compound, functional, remark, thermodynamic threshold (T = 0 K) [eV]
gas-phase dissociative electron attachment e⁻ + PCl2(OSiMe3) → PCl2⁻ + OSiMe3, r²SCAN-D4//ωB97X-D3(BJ), not checked against measurements, 2.73